DFT-r2SCAN run on Zr2Ru3Sb2 (R3m, no. 160), at 600 K finished: median free path (heat carriers) = 16 nm, median speed (heat carriers) = 2.7 km/s, median lifetime (heat carriers) = 6.0 ps
DFT-r2SCAN run on Sr3YbRhO6 (R-3c, no. 167) finished: volume = 14.1 Å³ per atom
HSE06+SOC run on AgTaO3 (R3c, no. 161), electrons in the conduction band finished: Seebeck coefficient at 900 K (doping 1e+18 per cm³) = -737 μV/K, Seebeck coefficient at 900 K (doping 1e+19 per cm³) = -538 μV/K, Seebeck coefficient at 900 K (doping 1e+20 per cm³) = -341 μV/K, Seebeck coefficient at 900 K (doping 1e+21 per cm³) = -151 μV/K
r2SCAN+U and HSE06 run on MnS3O9 (Cc) finished: elastic constant (C46) = -3.6 GPa
DFT-r2SCAN run on AgGaCr4Se8 (F-43m, no. 216), at 300 K finished: frequency below which heat is carried (50%) = 33 cm-1, frequency below which heat is carried (90%) = 107 cm-1
DFT-r2SCAN run on Cu2ZnSnS4 (P-42c, no. 112), at 300 K finished: median free path (heat carriers) = 210 nm, median speed (heat carriers) = 2.5 km/s, median lifetime (heat carriers) = 66 ps
r2SCAN+SOC run on C8H6CdClN3O3S (P21, no. 4), hole-type charge carriers finished: Seebeck coefficient at 300 K (doping 1e+18 per cm³) = 671 μV/K, Seebeck coefficient at 300 K (doping 1e+19 per cm³) = 473 μV/K, Seebeck coefficient at 300 K (doping 1e+20 per cm³) = 275 μV/K, Seebeck coefficient at 300 K (doping 1e+21 per cm³) = 79 μV/K
DFT-HSE06 run on Sr3WN4 (Pmn21) finished: electronic permittivity = 4.38, refractive index = 2.09, birefringence = 0.031, reflectance below the gap = 0.125, electronic polarisability = 19.6 Å³ per formula unit
DFT-r2SCAN run on Mn3Ni20P6 (Fm-3m, no. 225) (remark: without LO-TO splitting) finished: highest zone-center phonon frequency = 464 cm⁻¹
DFT-r2SCAN run on BaMnO2Se (Cmcm, no. 63), at 300 K finished: lattice thermal conductivity within one 100 nm grain (a) = 4.4 W/(m K), lattice thermal conductivity within one 100 nm grain (b) = 1.6 W/(m K), lattice thermal conductivity within one 100 nm grain (c) = 14 W/(m K)
DFT-r2SCAN run on YWN3 (Ama2, no. 40) finished: strongest infrared line = 595 cm-1, strongest infrared line's intensity = 2122 km/mol, total infrared intensity = 9052 km/mol, highest polar longitudinal frequency = 1000 cm-1
r2SCAN+U run on ZnMnF4 (P21/c, no. 14) finished: rms displacement at 298 K (Zn, a) = 0.087 Å, rms displacement at 298 K (Zn, b) = 0.093 Å, rms displacement at 298 K (Zn, c) = 0.090 Å, rms displacement at 298 K (Mn, a) = 0.097 Å, rms displacement at 298 K (Mn, b) = 0.097 Å, rms displacement at 298 K (Mn, c) = 0.094 Å